Computed values

formula  symmetry  case  theory  result
PtNiCuAl2  P3m1  (11-20) surface, 6.1 Å film  PBEsol  mean nearest-neighbour (NN) spacing 2.431 Å; separation of the film's two opposite outermost atomic planes 4.120 Å; shortest interatomic distance 2.344 Å
MgSbSe3  R-3  sheet, 1 layer  PBE+D3(BJ)  mean nearest-neighbour (NN) spacing 2.563 Å; thickness d from the bottommost to the topmost atom 3.630 Å; lattice constant a 6.647 Å
SnGeSeTe  R3m  (11-20) surface, 6.3 Å film  PBE  mean nearest-neighbour (NN) spacing 2.662 Å; separation of the film's two opposite outermost atomic planes 4.254 Å; shortest interatomic distance 2.562 Å
1T-HfSe2  -  nanosheet, 5L  PBE+D3(BJ)  mean nearest-neighbour (NN) spacing 2.668 Å; thickness d from the bottommost to the topmost atom 27.48 Å; average interlayer spacing 6.077 Å
orthorhombic CuAlSe2  Amm2  nanosheet, number of layers: 1  rev-vdW-DF2  mean nearest-neighbour (NN) spacing 2.501 Å; thickness d from the bottommost to the topmost atom 3.182 Å; lattice constant a 3.536 Å
Cu2Al3  P-3m1  (0001) surface, 15.0 Å film  PBEsol  mean nearest-neighbour (NN) spacing 2.476 Å; separation of the film's two opposite outermost atomic planes 13.55 Å; shortest interatomic distance 2.424 Å
Al2PAs  P3m1  (11-20) surface, 5.9 Å film  PBE  mean nearest-neighbour (NN) spacing 2.378 Å; separation of the film's two opposite outermost atomic planes 4.498 Å; shortest interatomic distance 2.324 Å
rhombohedral ordered InP0.2As0.8  R3m  (11-20) facet, 8.7-Å-thick slab  PBE  mean nearest-neighbour (NN) spacing 2.629 Å; separation of the film's two opposite outermost atomic planes 7.161 Å; shortest interatomic distance 2.547 Å
alpha-CsCl  Pm-3m  (110) surface, 5.6 Å film  r2SCAN  mean nearest-neighbour (NN) spacing 3.496 Å; separation of the film's two opposite outermost atomic planes 2.847 Å; shortest interatomic distance 3.496 Å
monoclinic MgV2O6  C2/m  (110) facet, 6.5-Å-thick slab  PBEsol  mean nearest-neighbour (NN) spacing 1.714 Å; separation of the film's two opposite outermost atomic planes 5.145 Å; shortest interatomic distance 1.634 Å
monoclinic RuNiSi2  P21  (001) facet, 9.1-Å-thick slab  PBEsol  mean nearest-neighbour (NN) spacing 2.352 Å; separation of the film's two opposite outermost atomic planes 7.540 Å; shortest interatomic distance 2.330 Å
4H-Ag  -  (0001) facet, 7.0-Å-thick slab  PBEsol  mean nearest-neighbour (NN) spacing 2.852 Å; separation of the film's two opposite outermost atomic planes 4.640 Å; shortest interatomic distance 2.852 Å
monoclinic ordered Ge0.5Si0.5O2  P21  (001) facet, 7.0-Å-thick slab  PBEsol  mean nearest-neighbour (NN) spacing 1.627 Å; separation of the film's two opposite outermost atomic planes 6.564 Å; shortest interatomic distance 1.621 Å
wurtzite AlN  -  (10-10) facet, 13.6-Å-thick slab  PBE  mean nearest-neighbour (NN) spacing 1.864 Å; separation of the film's two opposite outermost atomic planes 11.69 Å; shortest interatomic distance 1.779 Å
tetragonal KNa2AsO4  I-42m  (100) facet, 11.5-Å-thick slab  r2SCAN  mean nearest-neighbour (NN) spacing 1.958 Å; separation of the film's two opposite outermost atomic planes 10.34 Å; shortest interatomic distance 1.673 Å
orthorhombic HfTiGe2Si2  F222  (110) facet, 6.5-Å-thick slab  PBEsol  mean nearest-neighbour (NN) spacing 2.502 Å; separation of the film's two opposite outermost atomic planes 6.072 Å; shortest interatomic distance 2.424 Å
orthorhombic CaMgF4  Cmmm  (010) facet, 10.7-Å-thick slab  PBE  mean nearest-neighbour (NN) spacing 2.073 Å; separation of the film's two opposite outermost atomic planes 9.660 Å; shortest interatomic distance 1.961 Å
tetragonal ordered Hf0.5Zr0.5C  P4/mmm  (110) facet, 7.0-Å-thick slab  PBEsol  mean nearest-neighbour (NN) spacing 2.264 Å; separation of the film's two opposite outermost atomic planes 4.602 Å; shortest interatomic distance 2.217 Å
Si5C  Imm2  (100) surface, 3.5 Å film  PBEsol  mean nearest-neighbour (NN) spacing 1.961 Å; separation of the film's two opposite outermost atomic planes 2.690 Å; shortest interatomic distance 1.794 Å
Ga3PAsSb  P3m1  (11-20) surface, 4.1 Å film  PBEsol  mean nearest-neighbour (NN) spacing 2.383 Å; separation of the film's two opposite outermost atomic planes 3.013 Å; shortest interatomic distance 2.290 Å
La2MnGa6  Fm-3m  (111) surface, 5.1 Å film  PBEsol  mean nearest-neighbour (NN) spacing 2.613 Å; separation of the film's two opposite outermost atomic planes 3.210 Å; shortest interatomic distance 2.452 Å
monoclinic AlNbO4  -  (001) facet, 18.7-Å-thick slab  PBE  mean nearest-neighbour (NN) spacing 1.874 Å; separation of the film's two opposite outermost atomic planes 17.08 Å; shortest interatomic distance 1.796 Å
tetragonal V2MnCo  P4/mmm  (110) facet, 8.1-Å-thick slab  PBEsol  mean nearest-neighbour (NN) spacing 2.381 Å; separation of the film's two opposite outermost atomic planes 6.141 Å; shortest interatomic distance 2.302 Å
tetragonal WNi  P4/mmm  (110) facet, 5.6-Å-thick slab  PBEsol  mean nearest-neighbour (NN) spacing 2.549 Å; separation of the film's two opposite outermost atomic planes 3.646 Å; shortest interatomic distance 2.521 Å
tetragonal ScZr2C3  I4/mmm  (001) facet, 20.8-Å-thick slab  LDA  mean nearest-neighbour (NN) spacing 2.279 Å; separation of the film's two opposite outermost atomic planes 18.40 Å; shortest interatomic distance 2.217 Å
MnP-type PtGe  Pnma  (010) facet, 3.7-Å-thick slab  PBE  mean nearest-neighbour (NN) spacing 2.561 Å; separation of the film's two opposite outermost atomic planes 2.866 Å; shortest interatomic distance 2.561 Å
phenacite-type Ge3N4  -  (0001) facet, 4.7-Å-thick slab  PBE  mean nearest-neighbour (NN) spacing 1.816 Å; separation of the film's two opposite outermost atomic planes 3.854 Å; shortest interatomic distance 1.762 Å
monoclinic VSnS4  P2/m  nanosheet, number of layers: 1  PBE+D3(BJ)  mean nearest-neighbour (NN) spacing 2.415 Å; thickness d from the bottommost to the topmost atom 2.893 Å; lattice constant a 3.432 Å; b-axis lattice constant 6.228 Å
CsCl-type CoAl  -  (110) facet, 16.1-Å-thick slab  PBE  mean nearest-neighbour (NN) spacing 2.443 Å; separation of the film's two opposite outermost atomic planes 14.33 Å; shortest interatomic distance 2.396 Å
cubic Ba2AgSb  Fm-3m  (110) facet, 11.8-Å-thick slab  PBE  mean nearest-neighbour (NN) spacing 3.526 Å; separation of the film's two opposite outermost atomic planes 8.761 Å; shortest interatomic distance 3.477 Å
tetragonal K4IrO4  I4/m  (100) facet, 11.7-Å-thick slab  PBEsol  mean nearest-neighbour (NN) spacing 2.226 Å; separation of the film's two opposite outermost atomic planes 11.77 Å; shortest interatomic distance 1.900 Å
orthorhombic Ti2Mo2CN3  Imm2  (100) facet, 5.7-Å-thick slab  PBEsol  mean nearest-neighbour (NN) spacing 2.015 Å; separation of the film's two opposite outermost atomic planes 4.151 Å; shortest interatomic distance 1.988 Å